Computed values

compound	symmetry	case	method	work function [eV]
Y5RuIr4	P4/mmm	(110) surface, 7.2 Å film	HSE06	3.8
Ag2Ba2Sn	C2/c	(010)-oriented surface, film thickness 6.3 Å	PBEsol	2.5